First-principles data

scheelite-type YAsO4 (I41/a), (001) surface, 5.6 Å film / PET-MAD-S 1.6 (machine-learned potential) / surface energy 0.89 J m⁻²
ordered Zr0.5Ti0.5Si2 (Amm2), (010) surface, 7.2 Å thick / DFT-PBEsol (remark: doubtful: it includes the strain energy of another functional's geometry) / surface energy 2.14 J m⁻²
Ga2InSb3 (P3m1), (11-20) surface, 8.8 Å film / PET-MAD-S 1.6 (machine-learned potential) / surface energy 0.49 J m⁻²
Cd3SSe2 (Imm2), (100) surface, 4.3 Å film / DFT-PBE / surface energy 0.23 J m⁻²
PdSi (P213), (001) surface, 9.8 Å film / DFT-PBE / surface energy 0.60 J m⁻²
CdHgZnS3 (P3m1), (11-20) surface, 8.2 Å thick / Stillinger-Weber (force field) / surface energy 0.88 J m⁻²
Si2CGe (P3m1), (11-20) surface, 5.2 Å film / PBE+D3(BJ) (remark: doubtful: it includes the strain energy of another functional's geometry) / surface energy 0.87 J m⁻²
NbWTi2O8 (Immm), (001) surface, 10.2 Å thick / SevenNet-l3i5 (machine-learned potential) / surface energy 0.61 J m⁻²
hexagonal tantalum heminitride (P-31m), (10-10) surface, 13.7 Å thick / DFT (r2SCAN) (remark: doubtful: it includes the strain energy of another functional's geometry) / surface energy 3.04 J m⁻²
YScAlN3 (P3m1), (11-20) surface, 9.5 Å film / DFT-PBE (remark: doubtful: it includes the strain energy of another functional's geometry) / surface energy 1.99 J m⁻²
zirconium orthosilicate (ZrSiO4) (F-43m), (110) surface, 5.8 Å thick / DFT (r2SCAN) (remark: doubtful: it includes the strain energy of another functional's geometry) / surface energy 1.49 J m⁻²
NiCu5 (C2/m), (100) surface, 6.1 Å thick / PET-MAD-S 1.6 (machine-learned potential) / surface energy 1.71 J m⁻²